DFT results

scalar-relativistic LDA run on an isolated pair of neutral Co and Cs atoms, lowest electronic state found, relative to the separate atoms (remark: not checked against measurements) finished: interatomic potential at 1.3 Å = 33.62 eV, interatomic potential at 1.4 Å = 20.12 eV, interatomic potential at 1.5 Å = 11.52 eV, interatomic potential at 1.6 Å = 6.088 eV, interatomic potential at 1.8 Å = 0.779 eV, interatomic potential at 2 Å = -0.896 eV
HISS + transition-state theory with a kT/h prefactor run on regular Hf-O bond near the a-HfO2/a-SiO2 interface, 2.1 Å into the amorphous HfO2 from interface 1, total charge 0, reaction: Hf-O + H2 → Hf-H + H-O (remark: one path at one site in one model; not checked against measurements) finished: log10 kf (kf in s⁻¹, ZPE-corrected) at 125 °C = -13.0, log10 kf (kf in s⁻¹, ZPE-corrected) at 400 °C = -2.2, log10 of the ZPE-corrected reverse rate constant in s⁻¹ at 125 °C = 10.2, log10 of the ZPE-corrected reverse rate constant in s⁻¹ at 400 °C = 11.5
r2SCAN+rVV10 run on wurtzite Al0.67Sc0.33N co-doped with Zn on 4.17% of cation sites and O on 4.17% of anion sites, relaxed lattice parameters and positions (zero stress), one Al30Sc16Zn2N46O2 SQS, no configurational averaging (remark: this method missed its lab check) finished: k_t² = 25.5 %
ωB97M-V//ωB97X-D3(BJ) run on gaseous ZrI2, name: zirconium diiodide (remark: not checked against measurements) finished: adiabatic ionization potential = 7.07 eV
LAK on r2SCAN geometries run on amorphous In-Ga-Zn-O (In:Ga:Zn = 3:1:2), metal atom (of those within 4 Å) whose 1s level changes most at an O vacancy (charge +2) (remark: such values missed their lab check; a learned potential made the glass; some sites include a lasting rearrangement of the glass) finished: average absolute value of e²qQ/h (C_Q) for ⁶⁷Zn at 9 such sites occupied by zinc = 39.9 MHz, ⁶⁷Zn NMR quadrupolar coupling magnitude abs(C_Q), lowest of 9 Zn sites = 19.1 MHz, upper end of the range of ⁶⁷Zn C_Q magnitudes across 9 sites occupied by zinc = 55.3 MHz, variability (1 SD) in the magnitude of the ⁶⁷Zn QCC (C_Q) across 9 Zn-occupied sites = 13.3 MHz, size of the quadrupole coupling C_Q of ⁶⁷Zn (mean over the 5 sites where it's bonded to 3 O) = 49.4 MHz, size of the quadrupole coupling C_Q of ⁶⁷Zn (mean over the 4 sites where it's bonded to 4 O) = 27.9 MHz
rev-vdW-DF2 run on clean (2 × 1) Si(001) surface, band of the Si-H stretch of SiH bonded to three Si (one mode per cell) at the reacting site after the step PH3(g) → PH2* + H* (at the two atoms of one dimer (bare Si and bare Si)), slab model with a cell area of 2.4 nm² (remark: the product may have lower forms) finished: mean bond distance of the stretching bonds = 1.504 Å
RPBE//r2SCAN+rVV10 run on bare Ir(111), reaction NMe2* + H* → HNMe2 (ligand's removal by adsorbed hydrogen; following HNMe2 → NMe2* + H*), 1.02 nm² cell (remark: not checked against measurements) finished: activation barrier = 0.46 eV, ΔE‡_rev (adsorbed products) = 1.21 eV, overall energy barrier including desorption (largest rise from any state to a later one) = 0.46 eV
rev-vdW-DF2 run on atomic F on the Al/Rh-terminated RhAl(110) surface, 1.3 F atoms/nm², most stable site (remark: this method missed its lab check on pure metals; has an imaginary mode, so a lower structure may lie near) finished: adsorption energy (F taken from gaseous HF minus ½ H2, negative if exothermic) = -0.89 eV
RPBE//rev-vdW-DF2 run on process Ti(NH2)Br3(a) → Ti(HBr)(NH)Br2(a) at the N/Ti-terminated TiN(100) surface finished: activation energy (Ea) relative to the adsorbed reactant state = 2.47 eV
ωB97M-V//ωB97X-D3(BJ) run on dissociative electron attachment to gas-phase TaO2Cl yielding O⁻ and TaOCl (remark: not checked against measurements; a ground state's spin is unsure; spin-contaminated; lacks the spin-orbit correction) finished: thermochemical threshold at 0 K = 5.39 eV
ωB97M-V//ωB97X-D3(BJ) run on the gas-phase abstraction AlCl3 + SiCl3 → AlCl2 + SiCl4 finished: enthalpy of reaction at 298 K = 25.1 kJ mol⁻¹, free enthalpy of reaction ΔrG at 100 °C and 1 bar = 29.6 kJ mol⁻¹, free enthalpy of reaction ΔrG at 200 °C and 1 bar = 30.8 kJ mol⁻¹, free enthalpy of reaction ΔrG at 300 °C and 1 bar = 32.0 kJ mol⁻¹, free enthalpy of reaction ΔrG at 400 °C and 1 bar = 33.2 kJ mol⁻¹
r2SCAN + T-matrix and Boltzmann transport run on GaInZnO4 [R3m, No. 160], Fe substituting for In, modeled as ordered, 1 x 10^20 defects per cm^3 of charge +2 and 3 unpaired spins, ignoring phonon scattering by free carriers, mean over all directions (remark: this method missed its lab check on dopants that give free carriers; leaves out scattering by the defect's spin or reorientation; the change in the bonds probably reaches beyond the atoms calculated; the real, disordered material conducts heat much less well) finished: κL (300 K, defect mass perturbation only) = 23.8 W/(m·K)
RPBE + Boltzmann transport with electron-phonon scattering run on TiAl3-type Ga3Nb (remark: the same calculation in r2SCAN missed its lab check on Hall coefficients for a constant mean free path) finished: weak-field ordinary Hall coefficient at 295 K with the magnetic field along the a axis = -19.0 ×10⁻¹⁰ m³/C, RH (ordinary, B → 0, B ∥ c, T = 295 K, negative if electron-like) = 83.4 ×10⁻¹⁰ m³/C, orientationally averaged weak-field ordinary Hall coefficient at 295 K = 15.2 ×10⁻¹⁰ m³/C, phonon-limited Hall mobility at 295 K from direction-averaged transport coefficients = 51 cm2/V·s
r2SCAN+rVV10//rev-vdW-DF2 run on SiHBr2* dissociation to SiHBr* + Br* over Si-terminated TiSi(210) (lattice constants b < c < a) (remark: the same calculation in rev-vdW-DF2 missed its lab check) finished: activation energy (Ea) relative to the adsorbed reactant state = 0.13 eV
ωB97X-D3(BJ) run on gas-phase ligand exchange NiCp2 + AlH3 → NiHCp + AlH2Cp finished: Ni–C interatomic distance for the bond that reacts in the first reactant = 2.19 Å, Mayer bond index for the Ni-C bond that reacts in the first reactant = 1.87, Ni Hirshfeld charge (first reactant) = 0.23 e, d(Al–H) of the reacting bond in the second reactant = 1.59 Å, MBO of the reacting Al–H bond in reactant 2 = 0.95, aluminum partial charge in reactant 2 (Hirshfeld scheme) = 0.49 e
r2SCAN+rVV10 run on Si2N2O in non-crystalline form, reaction Si-N + NH3 → Si-NH2 + H-N of one molecule with one Si-N bond, for one typical Si–N bond of length 1.69 Å, Si bound to 1 O and 3 N, departing N bound to 3 Si, Si–N–Si angles of 90° and 156° to this bond (remark: a learned potential made the glass) finished: ZPVE contribution to the reactant-complex energy (w.r.t. the infinitely separated molecule and glass) = 0.16 eV